First-principles data

amorphous InGaZnO4, Zn atom (bonded to 5 O; to 4 O without the defect; 3.46 Å from the defect) at interstitial H (charge -1; as H on metal; nearest metals Zn at 1.7 Å, In at 1.9 Å, Zn at 2.7 Å, In at 2.9 Å and Ga at 3.3 Å); LAK on r²SCAN geometries (remark: such values missed their lab check; a learned potential made the glass; usually not the lowest form at this charge; includes a lasting rearrangement of the glass; the sign means little, as η is near 1); C_Q (e²qQ/h) of ⁶⁷Zn: 12.7 MHz